α-cristobalite SiO$_2$(101) surface with 4.9 single silanol groups per nm², band of the skeletal bend at CH bonded to two C and Hf (mixed with the skeletal bend at Hf bonded to 11 C and O; the highest in wavenumber of 3 such; 2 modes per cell) at the reacting site after the step O-H* + Hf(MeCp)2Me(OMe) → O-Hf(MeCp)2Me* + MeOH, computational cell 1.6 nm² in area
functional: GGA-PBEsol
remark: not checked against measurements; the product may have lower forms
infrared intensity I$_⊥$ (per cell, field perpendicular to the surface plane): 0.8 km/mol